Calculated properties

| crystal | space group | theory | wavenumber of the lowest-lying optical phonon at the Brillouin zone centre (negative if imaginary) [cm⁻¹] |
|---|---|---|---|
| GaGeHSr | P3m1 | PBEsol | 117.6 |
| sodium arsenide | P6₃/mmc | PW91 | -48.75 |